Computed values

We ran r2SCAN with HSE06 band edges on interstitial O in Mg2SiO4 (Cmc21) (in the growth that favours it most) and found that its formation energy E<sub>f</sub> of the defect with charge +2 for a Fermi level at the top of the valence band is 2.06 eV, its formation energy E<sub>f</sub> of the defect with charge +1 for a Fermi level at the top of the valence band is 3.55 eV, its formation energy E<sub>f</sub> of the defect with charge 0 for a Fermi level at the top of the valence band is 4.42 eV, its formation energy E<sub>f</sub> of the defect with charge -1 for a Fermi level at the top of the valence band is 6.85 eV and its formation energy E<sub>f</sub> of the defect with charge -2 for a Fermi level at the top of the valence band is 10.72 eV.
We ran r2SCAN+rVV10 with HSE06 band edges on Se on As's site in Sr3SnAs4 (Pnma) (site 4c at 0.18 0.25 0.79, in the growth that favours it most) (remark: further charges may be stable) and found that its formation energy E<sub>f</sub> of the defect with charge +1 for a Fermi level at the top of the valence band is 0.37 eV.
When S on Se's site in Ag3AuSeS (I213) (in the growth that favours it most) is calculated with r2SCAN with HSE06 band edges, the formation energy E<sub>f</sub> of the defect with charge 0 for a Fermi level at the top of the valence band is -0.01 eV.
When interstitial oxygen in SrAu<sub>2</sub>O<sub>4</sub> (I4<sub>1</sub>/a) (atomic chemical potentials pinned by the products of host decomposition) is calculated with r2SCAN with HSE06 band edges (remark: further charges may be stable), the formation energy E<sub>f</sub> of the defect with charge 0 for a Fermi level at the top of the valence band is 2.46 eV and the formation energy E<sub>f</sub> of the defect with charge -2 for a Fermi level at the top of the valence band is 9.67 eV.